DFT results

1. O vacancy in the interfacial region of orthorhombic Hf₀.₅Zr₀.₅O₂(100) on amorphous SiO₂, 1.8 Å into the orthorhombic Hf0.5Zr0.5O2 from interface 1, total charge 0, reaction: the O vacancy + H2 → 2 H on its cations: HISS + transition-state theory with a kT/h prefactor (remark: one path at one site in one model; an end point may not be fully relaxed; more than one step, with one saddle converged; not checked against measurements) lg(kf/s⁻¹), ZPE-corrected, at 125 °C 5.7, lg(kf/s⁻¹), ZPE-corrected, at 400 °C 8.9
2. free pair of neutral vanadium and tellurium atoms, state: lowest found, energy reference: free atoms: scalar-relativistic MP2 (remark: not checked against measurements) interatomic potential at 0.4 Å 3662.1 eV, interatomic potential at 0.45 Å 2660.6 eV, interatomic potential at 0.5 Å 1966.0 eV, interatomic potential at 0.6 Å 1076.4 eV, interatomic potential at 0.7 Å 627.2 eV, interatomic potential at 0.8 Å 392.4 eV
3. an O vacancy near the interface of amorphous Al2O3 on amorphous InGaZn4O7, 0.4 Å into the amorphous Al2O3 from interface 2, total charge +2, reaction: H in the O vacancy + H on a nearby anion → the vacancy + H2: r2SCAN + transition-state theory with a kT/h prefactor (remark: one path at one site in one model; an end point may not be fully relaxed; more than one step, with one saddle converged; not checked against measurements) lg(kf/s⁻¹), ZPE-corrected, at 125 °C 3.8, lg(kf/s⁻¹), ZPE-corrected, at 400 °C 7.8
4. polar orthorhombic (Pca21) ZrO2 with Gd on 6.25% of the cation sites and compensating vacancies on 1.56% of the O sites, (111) film at 0% biaxial strain, one quasi-random Zr30Gd2O63 cell: r2SCAN+rVV10 effective coordination number of gadolinium 6.9, mean interatomic distance from Gd to its bonded neighbors 2.325 Å, effective coordination number of zirconium 6.6, mean interatomic distance from Zr to its bonded neighbors 2.144 Å, effective coordination number of oxygen 3.4, mean interatomic distance from O to its bonded neighbors 2.149 Å